DFT results

reaction NiCp2(g) + 10 NH3(g) → Ni(s) + 10 HCN(g) + 15 H2(g) | optB88-vdW//rev-vdW-DF2 (remark: this method missed its lab check, putting depositions too far uphill) | electronic energy of reaction 18.10 eV | Gibbs free energy of reaction at 200 °C and 1 bar partial pressure of each gas 5.70 eV | Gibbs free energy of reaction at 300 °C and 1 bar partial pressure of each gas 3.84 eV | Gibbs free energy of reaction at 400 °C and 1 bar partial pressure of each gas 1.93 eV
reaction 1/2 [ScI3]2(g) + 4 SiHCl3(g) → ScSi(s) + 3 SiCl3I(g) + 1/2 H2(g) + 3 HCl(g) | r²SCAN+rVV10//rev-vdW-DF2 (remark: this method missed its lab check, putting depositions too far uphill) | electronic energy of reaction 4.05 eV | Gibbs free energy of reaction at 200 °C and 1 bar partial pressure of each gas 2.89 eV | Gibbs free energy of reaction at 300 °C and 1 bar partial pressure of each gas 2.66 eV | Gibbs free energy of reaction at 400 °C and 1 bar partial pressure of each gas 2.44 eV
reaction Ir(EtCp)(chd)(g) + 1/12 CH3OH(g) → Ir(s) + 13/6 chd(g) + 1/12 CO(g), chd: 1,3-cyclohexadiene | RPBE//rev-vdW-DF2 (remark: this method missed its lab check, putting depositions too far uphill) | electronic energy of reaction -0.02 eV | Gibbs free energy of reaction at 200 °C and 1 bar partial pressure of each gas -1.02 eV | Gibbs free energy of reaction at 300 °C and 1 bar partial pressure of each gas -1.22 eV | Gibbs free energy of reaction at 400 °C and 1 bar partial pressure of each gas -1.40 eV
the reaction ZrCl4(g) + 6 Al(CH3)3(g) → ZrAl2(s) + 4 Al(CH3)2Cl(g) + 10 CH3(g) | rev-vdW-DF2 (remark: this method missed its lab check, putting depositions too far uphill) | electronic energy of reaction 17.01 eV | Gibbs free energy of reaction at 200 °C and 1 bar partial pressure of each gas 11.74 eV | Gibbs free energy of reaction at 300 °C and 1 bar partial pressure of each gas 10.81 eV | Gibbs free energy of reaction at 400 °C and 1 bar partial pressure of each gas 9.90 eV
the reaction PtF6(g) + 2 NH3(g) → Pt(s) + N2(g) + 6 HF(g) | r²SCAN+rVV10//rev-vdW-DF2 (remark: this method missed its lab check, putting depositions too far uphill) | electronic energy of reaction -6.79 eV | Gibbs free energy of reaction at 200 °C and 1 bar partial pressure of each gas -9.62 eV | Gibbs free energy of reaction at 300 °C and 1 bar partial pressure of each gas -10.16 eV | Gibbs free energy of reaction at 400 °C and 1 bar partial pressure of each gas -10.71 eV
reaction TaI5(g) + (CH3)3CNH2(g) → TaN(s) + 1/4 CH3C(CH2)CH3(g) + CH2CCH2(g) + 5 HI(g) | RPBE//rev-vdW-DF2 (remark: this method missed its lab check, putting depositions too far uphill) | electronic energy of reaction 4.43 eV | Gibbs free energy of reaction at 200 °C and 1 bar partial pressure of each gas 0.80 eV | Gibbs free energy of reaction at 300 °C and 1 bar partial pressure of each gas 0.22 eV | Gibbs free energy of reaction at 400 °C and 1 bar partial pressure of each gas -0.37 eV
reaction MoCp(CO)2(NO)(g) + 1/9 NH3(g) → Mo(s) + 5/6 CpH(g) + 17/6 CO(g) + 5/9 N2(g) + 1/6 H2O(g) | optB88-vdW//rev-vdW-DF2 (remark: this method missed its lab check, putting depositions too far uphill) | electronic energy of reaction 1.87 eV | Gibbs free energy of reaction at 200 °C and 1 bar partial pressure of each gas -0.67 eV | Gibbs free energy of reaction at 300 °C and 1 bar partial pressure of each gas -1.15 eV | Gibbs free energy of reaction at 400 °C and 1 bar partial pressure of each gas -1.63 eV
Mo(C₆H₆)₂(g) + 2 SiH₃CH₃(g) → MoSi₂(s) + 7 C₂H₂(g) + 5 H₂(g) | optB88-vdW//rev-vdW-DF2 (remark: this method missed its lab check, putting depositions too far uphill) | electronic energy of reaction 15.02 eV | Gibbs free energy of reaction at 200 °C and 1 bar partial pressure of each gas 7.63 eV | Gibbs free energy of reaction at 300 °C and 1 bar partial pressure of each gas 6.30 eV | Gibbs free energy of reaction at 400 °C and 1 bar partial pressure of each gas 4.96 eV